DFT results

formula	space group	functional	remark	ΔHf [eV atom⁻¹]
WNb3Se6	R3, no. 146	r2SCAN	-	-0.64
Ni2PtFe3	P3m1, no. 156	PBEsol	-	0.10
AlHf2N	R3m, no. 160	MACE-MPA-0 (machine-learned potential)	-	-1.08
Ta3Bi4	I4/mmm	HSE06	doubtful: it includes the strain energy of another functional's geometry	0.20